Relaxed structures from a DFT study of interstitial O near the interface of amorphous ZrO2 on amorphous Al2O3

They can include metastable forms and reference structures, such as a clean host or a free molecule. Learned potentials proposed many of the starting structures, and made any amorphous part.

A periodic cell (Al52O158Zr40), relaxed in r2SCAN:
250
Lattice="11 0 0 0 11 0 0 0 23.5601" pbc="T T T"
O 0.684 4.514 0.141
Al 3.261 7.142 0.097
Zr 0 6.567 0.168
Zr 4.609 2.261 0.422
Zr 1.096 9.478 0.402
O 9.589 3.094 0.523
O 7.065 7.254 0.526
O 2.298 0.157 0.575
O 3.712 5.415 0.55
Zr 8.106 1.781 0.818
O 10.09 8.294 1.068
Zr 8.031 8.925 1.081
Zr 4.486 9.982 1.052
O 1.643 7.554 1.29
O 4.375 7.781 1.413
O 8.613 10.922 1.358
O 7.427 4.987 1.599
O 0.84 1.936 1.666
O 6.309 9.828 1.795
Zr 5.341 5.798 1.883
O 4.317 1.083 1.994
O 5.002 3.667 1.986
O 10.206 5.855 2.118
Zr 10.999 3.792 2.152
O 0.773 9.815 2.413
O 6.947 1.587 2.564
O 3.337 9.876 2.713
Zr 2.108 0.61 2.773
O 1.618 4.282 3.08
Zr 10.655 8.042 3.076
O 8.498 8.931 3.132
O 3.912 6.153 3.35
Zr 2.97 7.941 3.283
Zr 8.312 5.34 3.395
O 6.637 6.67 3.423
Zr 7.416 10.775 3.514
Zr 5.207 2.386 3.58
O 9.509 3.602 3.576
O 1.26 7.032 3.951
O 9.13 0.732 4.114
O 3.339 1.594 4.146
O 6.963 3.887 4.202
O 9.421 6.95 4.401
O 1.021 0.768 4.481
O 6.055 9.516 4.485
O 4.42 3.945 4.631
Zr 2.658 4.976 4.598
Zr 7.493 7.939 4.89
Zr 8.397 2.472 5.003
O 10.907 8.963 4.968
O 6.57 1.36 5.098
O 3.415 8.439 5.173
Zr 10.427 10.852 5.5
O 8.452 9.75 5.627
O 1.847 3.421 5.733
O 7.623 5.944 5.687
Zr 5.876 4.783 5.901
Zr 2.378 1.429 5.997
Zr 10.955 7.166 6.106
O 1.688 5.934 6.218
Zr 4.807 9.428 6.196
O 4.187 0.401 6.336
O 10.018 1.875 6.26
O 4.326 6.063 6.282
O 10.332 5.208 6.386
O 7.837 3.458 6.706
O 6.582 8.287 6.691
O 1.33 10.881 6.792
O 4.99 3.234 7.028
Zr 0.965 4.226 7.426
O 1.217 8.142 7.404
Zr 5.801 1.402 7.481
Zr 8.575 5.226 7.501
Zr 2.987 6.837 7.588
O 9.421 7.429 7.64
Zr 7.888 9.678 7.598
O 9.97 10.45 7.57
O 7.823 0.811 7.745
O 6.438 5.303 7.934
O 1.587 2.291 7.996
O 3.835 8.705 8.015
O 5.88 10.323 7.953
O 2.984 4.669 8.194
Zr 9.616 1.634 8.258
Zr 0.778 9.842 8.414
O 10.093 3.742 8.45
O 4.1 1.041 8.934
Zr 5.013 4.291 8.853
O 1.111 5.929 8.868
O 6.14 2.542 9.177
O 8.627 5.636 9.532
O 4.075 6.3 9.545
O 8.516 9.318 9.538
O 0.001 0.705 9.581
Zr 4.372 10.063 9.58
O 2.225 10.481 9.706
Zr 2.198 1.614 9.838
Zr 9.557 7.434 9.941
O 8.983 2.211 10.145
O 0.335 8.542 10.132
O 3.454 3.313 10.248
Zr 2.307 5.12 10.246
O 5.831 8.59 10.295
O 0.899 3.689 10.596
Zr 9.621 4.127 10.616
O 5.92 0.088 10.656
Zr 5.296 2.04 10.961
O 5.612 4.25 10.966
O 10.527 6.037 11.213
Zr 4.686 7.223 11.21
O 3.435 8.846 11.206
Zr 7.356 9.732 11.198
Zr 10.145 0.985 11.49
O 3.61 1.06 11.466
O 8.531 7.921 11.628
O 1.238 1.456 11.834
Zr 1.436 9.019 11.786
O 8.222 0.426 11.977
O 3.028 6.138 12.006
O 8.274 4.468 12.169
O 10.223 2.862 12.292
Al 6.568 4.787 12.269
O 6.297 6.558 12.267
O 10.867 10.164 12.336
Al 0.946 3.242 12.364
O 6.29 2.174 12.826
Al 10.746 6.262 12.934
Al 2.673 1.185 12.966
Al 7.629 7.41 13.137
O 1.036 7.511 13.11
O 6.967 9.143 13.163
O 0.757 4.829 13.257
O 2.044 10.434 13.446
Al 8.015 1.424 13.495
O 2.286 2.93 13.528
O 9.102 6.341 13.745
Al 2.688 6.602 13.761
O 9.765 0.828 13.863
O 4.125 0.678 13.957
O 6.601 4.637 14.044
O 3.544 8.208 14.051
Al 0.231 10.741 14.1
Al 8.38 4.6 14.164
Al 5.528 1.611 14.344
O 8.575 2.865 14.459
O 4.356 5.89 14.524
Al 3.532 10.016 14.49
O 6.935 0.542 14.668
Al 6.805 9.769 14.819
Al 1.521 4.099 14.858
O 6.757 7.335 14.902
O 0.831 1.239 15.062
Al 10.165 2.174 15.086
Al 4.895 7.553 15.129
Al 5.362 4.66 15.273
O 1.961 5.852 15.263
O 5.138 9.504 15.411
O 10.75 9.681 15.416
O 5.161 2.876 15.537
O 10.793 3.869 15.477
O 8.166 9.23 15.817
O 8.395 5.232 15.979
O 2.943 10.72 16.009
Al 8.158 7.353 16.091
Al 2.147 1.322 16.243
O 2.348 3.185 16.181
O 9.933 7.121 16.399
O 9.59 1.252 16.496
Al 10.197 5.214 16.619
Al 9.27 10.449 16.554
Al 0.014 8.49 16.706
O 4.287 7.357 16.792
O 5.799 4.93 17.035
Al 2.225 6.275 17.001
Al 4.279 10.317 17.206
Al 5.442 2.434 17.296
O 1.59 7.948 17.347
O 5.207 0.765 17.386
O 7.186 2.868 17.513
Al 7.584 4.671 17.491
O 0.673 5.53 17.538
Al 8.452 1.681 17.743
O 7.312 7.19 17.669
O 7.958 0.001 17.798
O 10.296 9.728 17.83
O 2.427 1.54 17.949
Al 2.49 3.387 17.973
Al 5.562 7.633 17.97
O 9.54 4.376 18.107
O 3.144 5.19 18.075
O 5.502 9.361 18.183
O 2.94 10.077 18.441
O 4.359 3.176 18.573
Al 4.856 4.993 18.629
Al 2.081 8.666 18.901
Al 6.862 10.229 18.903
O 1.111 3.556 19.132
Al 0.097 5.061 19.218
O 7.557 5.125 19.229
O 9.074 2.064 19.314
O 5.258 6.604 19.341
Al 7.962 6.962 19.445
Al 10.64 10.393 19.442
Al 2.628 0.515 19.477
O 9.696 6.837 19.648
O 7.638 8.848 19.699
O 0.802 0.645 19.764
Al 8.761 3.848 19.767
O 0.62 8.989 19.846
O 1.083 6.244 20.172
O 3 7.93 20.179
O 6.641 0.43 20.262
Al 0.934 2.328 20.397
O 5.289 4.449 20.444
O 2.692 2.021 20.475
Al 3.925 3.228 20.589
Al 10.954 7.547 20.606
O 9.392 10.796 20.584
Al 8.206 1.285 20.711
O 10.205 4.234 20.737
O 3.693 10.65 20.789
O 7.773 3.052 21.036
Al 2.648 6.321 21.017
Al 5.666 6.092 21.175
O 7.22 6.957 21.163
O 2.93 4.537 21.349
Al 7.209 8.693 21.411
Al 3.917 8.885 21.399
Al 5.231 0.292 21.453
O 5.015 2.235 21.599
O 5.622 9.369 21.691
Al 6.332 3.473 21.851
O 4.281 6.962 21.939
O 0.396 2.417 22.106
O 0.006 8.057 22.304
Al 9.469 10.638 22.346
O 8.403 1.025 22.479
Al 10.294 3.858 22.557
O 6.331 5.083 22.597
O 8.359 9.285 22.599
O 1.913 6.364 22.671
O 9.368 5.504 22.946
Al 2.45 4.555 23.123
O 3.073 8.929 23.055
O 0.026 10.956 23.069
O 5.094 0.358 23.235
O 2.723 2.782 23.437
Al 1.234 1.531 23.49
O 6.554 2.714 23.5
Al 7.702 5.711 23.525

A periodic cell (Al104O317Zr80, charge +2), relaxed in HSE06:
501
Lattice="11 11 0 -11 11 0 0 0 23.5601" pbc="T T T"
O 0.698 4.502 0.117
O 0.7 15.529 0.147
Zr -0.006 6.523 0.215
Zr -0.006 17.556 0.208
Zr 1.114 9.486 0.285
Zr -6.386 13.242 0.44
Zr 4.613 13.236 0.445
Zr 1.091 20.477 0.364
O -1.405 3.051 0.528
O 3.856 5.376 0.515
O -4.062 7.19 0.489
O 6.945 7.177 0.549
O -8.705 11.142 0.523
O 2.304 11.152 0.516
O -1.409 14.084 0.539
O 3.827 16.384 0.521
Zr -2.909 12.806 0.784
Zr 8.091 12.754 0.796
O -1.197 8.09 1.035
Zr -3.098 8.848 1.028
Zr 7.922 8.858 1.039
Zr -6.596 9.998 1.038
Zr 4.409 10.013 1.082
O -1.121 19.165 1.057
O -2.518 10.919 1.346
O -6.695 7.744 1.45
O 1.303 7.678 1.42
O 8.491 10.888 1.387
O 4.284 7.746 1.481
O 1.35 18.63 1.46
O 0.838 1.909 1.642
O -3.581 4.967 1.59
O -3.574 15.95 1.591
O 0.862 12.95 1.65
O -4.792 9.77 1.768
O 6.214 9.775 1.783
Zr 5.405 5.743 1.924
Zr -5.617 5.752 1.921
O -6.691 12.028 1.991
O 4.285 12.029 1.997
O -6.01 14.63 2.05
O 4.99 14.622 2.027
Zr -0.05 3.754 2.145
O -0.821 5.686 2.075
O -0.82 16.752 2.113
O 0.558 9.997 2.203
Zr 0.01 14.796 2.18
O 0.585 20.937 2.301
O -7.827 9.817 2.644
O -4.059 12.625 2.555
O 6.922 12.583 2.563
O 3.172 9.809 2.731
Zr -8.968 11.59 2.745
Zr 2.011 11.597 2.763
Zr -0.341 8.237 2.9
O 1.641 4.265 2.967
Zr -0.339 19.129 2.995
O 8.431 8.942 3.101
O -2.53 8.995 3.086
O 1.623 15.323 3.086
O -4.305 6.711 3.347
Zr 3.023 7.878 3.336
Zr -3.582 10.784 3.334
Zr 2.968 18.875 3.265
Zr -2.662 5.357 3.368
O 3.949 6.087 3.399
Zr 7.423 10.762 3.415
Zr -2.644 16.332 3.374
O 3.944 17.098 3.387
O -4.319 17.665 3.393
O -1.491 3.594 3.617
Zr -5.804 13.315 3.604
Zr 5.181 13.341 3.607
O -1.476 14.564 3.595
O 1.229 7.139 3.886
O 1.225 18.099 3.996
O 3.31 12.525 4.136
O -7.714 12.584 4.108
O 9.051 11.725 4.179
O -3.979 14.927 4.205
O 6.965 14.93 4.192
O -1.518 7 4.287
O -2.009 11.655 4.282
O -1.575 17.975 4.347
Zr 2.731 4.771 4.482
O 6.048 9.581 4.471
O -4.835 9.666 4.496
O -10.01 11.734 4.46
O 0.956 11.758 4.454
Zr 2.711 15.92 4.62
O -6.516 14.833 4.731
O 4.439 14.861 4.724
O 0.015 9.073 4.786
Zr 7.5 7.938 4.869
Zr -3.465 7.97 4.854
O -0.08 19.999 4.912
Zr -2.606 13.482 5.039
Zr 8.341 13.502 5.011
O -7.467 8.424 5.087
O -4.533 12.541 5.196
O 6.489 12.459 5.155
O 3.494 8.268 5.298
Zr 10.412 10.842 5.489
O 1.741 3.349 5.618
O -3.382 5.991 5.636
O 8.509 9.656 5.638
Zr -0.597 10.805 5.577
Zr 0.171 7.191 5.723
O 1.818 14.367 5.651
O -3.409 16.997 5.717
O -2.344 9.456 5.775
Zr 5.89 15.778 5.947
O 1.768 5.876 5.95
Zr -8.635 12.393 5.971
Zr 2.342 12.388 5.965
Zr -5.021 15.673 5.962
Zr 0.017 18.132 5.951
Zr -6.162 9.465 6.147
O -0.959 1.943 6.243
Zr 4.858 9.518 6.168
O 1.679 16.885 6.152
O -6.808 11.44 6.341
O -0.945 12.912 6.296
O -0.715 16.186 6.297
O 4.156 11.449 6.425
O 4.201 16.909 6.416
O -0.686 5.468 6.482
O 4.362 5.858 6.472
O -4.506 8.304 6.598
O -3.21 3.537 6.672
O 6.55 8.354 6.655
O 1.301 10.833 6.728
O -3.215 14.5 6.691
O -9.667 10.878 6.764
Zr 0.802 4.187 7.197
O -6.035 14.256 7.201
O 4.992 14.308 7.197
Zr 0.803 15.118 7.239
Zr 3.035 6.972 7.343
O 1.096 8.074 7.306
Zr -5.156 12.395 7.449
O 1.165 19.083 7.378
Zr -2.495 5.329 7.536
Zr 5.864 12.498 7.499
Zr -2.402 16.281 7.526
Zr 7.896 9.71 7.561
O -0.991 10.435 7.639
O 9.994 10.462 7.56
O -3.156 11.755 7.643
Zr 2.946 17.894 7.643
Zr -3.107 9.523 7.651
O 7.868 11.822 7.655
O -1.561 18.313 7.654
O 1.66 2.374 7.921
O -4.548 5.399 7.892
O -2.153 7.462 7.923
O -7.205 8.744 7.938
O 3.82 8.758 7.95
O -5.116 10.327 7.945
O 5.905 10.382 7.922
O 1.686 13.308 7.914
O -4.47 16.312 7.992
Zr -1.334 1.617 8.216
Zr -1.39 12.527 8.269
O -0.89 3.727 8.394
O 1.791 5.531 8.379
O -0.905 14.696 8.428
Zr 0.817 20.841 8.41
Zr 0.919 9.885 8.452
O 1.589 16.485 8.537
O -6.879 12.042 8.986
Zr -5.822 15.272 8.961
Zr 5.208 15.303 9.014
O 4.418 12.191 9.107
O -4.749 13.5 9.216
O 6.435 13.59 9.197
O 4.154 17.113 9.426
O 0.114 0.75 9.499
O 4.041 6.21 9.464
O 8.474 9.271 9.463
Zr -6.608 10.037 9.522
Zr 4.441 10.102 9.488
O 2.469 10.766 9.452
O -2.453 5.477 9.598
O -2.564 9.398 9.636
O 0.097 11.693 9.561
O -2.294 16.566 9.552
O 3.293 3.638 9.728
O -8.726 10.451 9.747
O 3.318 14.701 9.667
Zr -8.708 12.709 9.772
Zr 2.345 12.841 9.808
Zr -1.733 7.407 9.934
Zr -1.43 18.428 9.863
O -0.145 8.799 9.96
O 0.147 19.713 10.019
O -1.966 2.135 10.098
O 5.882 8.515 10.148
O -1.956 13.124 10.131
O 0.141 6.17 10.24
O -5.192 8.521 10.19
O 1.231 8.535 10.219
Zr 2.221 5.232 10.303
O 2.35 18.41 10.341
Zr 2.224 16.327 10.457
Zr -1.422 3.99 10.613
Zr -1.306 15.025 10.587
O 0.91 3.733 10.678
O -5.15 10.996 10.743
O 0.976 14.668 10.655
O 5.848 10.891 10.856
Zr -5.438 12.935 11.035
Zr 5.642 12.899 10.952
O -5.425 15.144 11.043
Zr 4.733 7.234 11.066
Zr -6.512 7.306 11.113
O 5.583 15.056 11.056
O -0.255 17.02 11.061
O 3.568 8.934 11.182
Zr 7.421 9.633 11.17
Zr -3.713 9.671 11.27
Zr -0.726 0.844 11.444
O -0.702 6.041 11.4
O -7.302 9.157 11.451
Zr -0.721 11.83 11.466
O -7.326 12.668 11.477
O 3.738 12.739 11.495
O -2.444 18.825 11.542
Zr 1.606 19.939 11.582
O -2.671 7.851 11.651
O 1.307 1.431 11.774
O 1.36 12.399 11.806
O 8.31 11.339 11.884
O 3.009 6.26 11.986
O -2.672 11.316 11.981
O -2.674 15.428 12.096
O -0.789 2.742 12.242
O -2.781 4.418 12.168
O 6.305 6.54 12.175
Zr 1.776 8.933 12.233
O -0.748 13.714 12.227
Al -4.375 15.78 12.241
O 3.274 16.894 12.205
Al -4.503 4.789 12.3
O -4.874 6.527 12.253
O -0.018 21.097 12.281
Al 0.917 3.182 12.387
O 0.108 10.057 12.412
Al 0.944 14.166 12.391
O 6.506 13.094 12.837
Al -0.157 17.255 12.833
Al -8.254 12.218 12.942
Al 2.817 12.302 12.948
O -4.521 13.114 12.852
O 1.172 18.454 13.01
O 7.137 9.073 13.111
Al -3.305 18.328 13.083
Al -0.273 6.222 13.158
Al -3.537 7.351 13.164
O -4.094 9.11 13.222
O 0.717 15.764 13.239
O 0.705 4.767 13.29
O 1.029 7.4 13.308
O -8.874 10.459 13.408
Al 8.151 12.355 13.445
Al -2.854 12.363 13.49
O 2.245 2.903 13.562
O 2.195 10.534 13.564
O 2.227 13.891 13.623
O -1.816 17.289 13.654
O -1.961 6.284 13.77
Al 2.749 6.532 13.812
O -6.749 11.64 13.834
O 4.293 11.692 13.838
O 9.852 11.757 13.823
Al 2.772 17.567 13.812
O -1.123 11.785 13.868
O 3.453 8.243 13.987
O -4.324 15.63 14.003
O -4.433 4.554 14.068
O -7.416 8.169 14.129
Al -10.667 10.67 14.057
Al -2.54 15.569 14.137
Al -2.653 4.523 14.162
Al 0.314 10.741 14.179
Al -5.368 12.564 14.345
Al 5.698 12.582 14.336
O -2.345 2.808 14.444
O 4.417 5.901 14.427
Al -7.41 10.003 14.439
O -2.321 13.838 14.426
Al 3.715 10.094 14.524
Al 6.937 9.707 14.742
O -3.96 11.508 14.687
O 7.067 11.475 14.656
O 4.367 16.835 14.703
O 6.838 7.272 14.829
Al 1.533 4.027 14.892
O -4.249 7.275 14.931
Al -4.17 9.749 14.866
Al 1.519 15.097 14.883
Al 4.958 7.565 15.038
O 0.863 1.197 15.07
Al -0.776 2.107 15.087
Al -0.781 13.14 15.134
Al -6.094 7.516 15.204
O 5.262 9.408 15.174
O 0.857 12.193 15.2
Al -5.581 15.663 15.223
O 2.028 5.76 15.287
Al 5.372 15.577 15.35
O 1.941 16.839 15.27
O -0.194 9.641 15.446
O -0.194 20.649 15.398
O -0.172 3.813 15.529
O -5.828 9.496 15.459
O -5.782 13.873 15.472
O -0.169 14.836 15.529
O 5.247 13.745 15.62
O -2.803 9.176 15.835
O 8.227 9.178 15.812
O -2.6 5.168 15.996
O -7.978 10.751 15.958
O 3.205 10.873 16.044
O -2.562 16.209 15.955
Al -2.824 7.293 16.086
Al -2.798 18.316 16.056
O 2.394 3.144 16.197
Al -8.83 12.295 16.245
O 2.395 14.208 16.218
Al 2.212 12.379 16.282
O -1.047 7.067 16.374
O -1.032 18.094 16.38
Al 9.305 10.421 16.546
O -1.427 12.212 16.496
O 9.64 12.216 16.498
Al -0.8 5.151 16.642
Al -1.722 10.413 16.576
Al -0.771 16.21 16.631
O 4.342 7.313 16.68
Al 0.012 8.443 16.727
Al 0.044 19.468 16.689
O -6.688 7.358 16.866
Al 2.212 6.232 17.016
O -5.195 15.905 16.997
Al 2.244 17.267 17.008
O 5.819 15.852 17.091
Al -6.675 10.315 17.17
O -5.756 11.777 17.33
Al -5.54 13.45 17.251
O 1.612 18.936 17.35
O 1.599 7.916 17.376
Al 5.508 13.403 17.413
Al -3.394 4.653 17.537
Al 4.2 10.449 17.459
O -3.793 13.88 17.494
Al -3.406 15.694 17.479
O 0.658 5.524 17.569
O 7.245 13.842 17.584
O 0.691 16.541 17.568
O -3.677 18.144 17.614
O -3.66 7.135 17.677
Al -2.563 12.664 17.733
O -0.698 9.689 17.849
O -3.028 10.979 17.811
O 7.983 10.996 17.766
O 5.347 11.725 17.778
Al 8.524 12.658 17.754
O -0.668 20.706 17.819
Al 5.57 7.602 17.891
Al 2.504 3.352 17.986
Al -5.396 7.638 18.007
O -8.59 12.513 17.954
O 2.487 12.542 17.992
Al 2.518 14.407 18.008
O -1.46 4.349 18.136
O 3.135 5.178 18.088
O 5.414 9.322 18.125
O -1.445 15.406 18.128
O 3.154 16.199 18.107
O -5.477 9.368 18.196
O -8.029 10.069 18.421
O 2.804 10.1 18.5
O -6.636 14.163 18.528
Al 4.848 4.972 18.594
O 4.352 14.173 18.603
Al 4.857 15.987 18.653
Al 6.738 10.335 18.793
Al 2.023 8.638 18.945
Al -4.125 10.222 18.915
Al 2.102 19.666 18.891
O 1.118 3.554 19.141
O 1.121 14.566 19.133
O -3.445 16.135 19.226
Al 0.1 16.064 19.231
O -1.866 2.012 19.339
O -3.424 5.099 19.279
Al 0.093 5.054 19.255
O 5.257 6.591 19.278
O -1.932 13.058 19.297
O -5.695 6.589 19.36
Al -3.039 18.006 19.399
Al -0.353 21.368 19.436
Al -3.017 6.93 19.46
Al -0.389 10.392 19.453
Al -8.377 11.503 19.463
O 7.543 8.899 19.576
Al 2.549 11.549 19.554
O -1.285 6.809 19.675
O -3.358 8.823 19.683
O -1.316 17.882 19.672
Al -2.23 3.796 19.782
O -10.196 11.623 19.774
O 0.739 11.684 19.775
Al -2.247 14.843 19.754
O 0.58 8.987 19.899
O 0.642 19.976 19.853
O 2.971 7.93 20.216
O 2.991 18.912 20.193
O 1.07 6.23 20.254
O -4.369 11.424 20.263
O 6.645 11.41 20.291
O 1.045 17.221 20.264
Al 0.925 2.311 20.389
Al 0.866 13.378 20.418
O -5.745 15.444 20.41
O -8.309 13.021 20.457
O 2.629 13.046 20.535
O 5.263 15.429 20.451
O 9.392 10.726 20.59
O -1.649 10.782 20.585
Al -7.099 14.239 20.608
Al 3.888 14.233 20.63
Al -0.052 18.563 20.639
Al -0.062 7.536 20.662
Al 8.221 12.23 20.707
Al -2.806 12.285 20.692
O -0.785 15.171 20.74
O -0.792 4.193 20.751
O -7.325 10.651 20.789
O 3.666 10.671 20.794
O -3.251 14.033 20.999
O 7.758 13.983 21.011
Al 5.725 6.084 21.084
Al 2.644 6.315 21.063
Al 2.628 17.323 21.052
O -3.781 18.027 21.099
Al -5.28 6.055 21.15
O -3.752 6.958 21.176
Al 7.185 8.768 21.293
O 2.921 4.544 21.393
Al -3.81 8.691 21.38
Al -7.085 8.905 21.368
Al 3.916 8.915 21.375
Al -5.783 11.296 21.445
O 2.915 15.558 21.39
Al 5.223 11.294 21.462
O -6.003 13.241 21.608
O 4.984 13.223 21.619
O -5.389 9.374 21.657
O 5.598 9.391 21.653
Al 6.33 14.427 21.832
Al -4.678 14.463 21.822
O -6.661 6.949 21.908
O 4.344 6.948 21.89
O 0.41 2.391 22.107
O 0.393 13.42 22.144
Al -1.577 10.636 22.347
Al 9.453 10.582 22.344
O 0.039 19.068 22.349
O 0.045 8.047 22.36
O -4.616 5.034 22.543
O -2.606 12.045 22.471
O 8.424 11.995 22.485
O -4.59 16.083 22.493
Al -0.691 3.837 22.563
O -2.701 9.295 22.6
O 8.286 9.271 22.586
Al -0.699 14.86 22.583
O 2.004 6.401 22.79
O 1.986 17.413 22.776
O -1.63 5.474 22.944
O -1.626 16.498 22.95
O -0.002 10.924 23.027
O -7.883 8.897 23.064
O 3.135 8.897 23.069
O -0.003 21.914 23.073
Al 2.483 4.554 23.166
O 5.065 11.336 23.247
O -5.931 11.354 23.228
Al 2.476 15.568 23.165
Al 1.248 1.533 23.477
O 2.747 2.781 23.467
Al -3.297 5.682 23.511
Al 3.516 7.094 23.539
Al 1.269 12.562 23.487
O -4.468 13.733 23.497
O 6.544 13.676 23.497
O 2.749 13.797 23.464
Al -3.297 16.687 23.518
Al 3.493 18.099 23.538
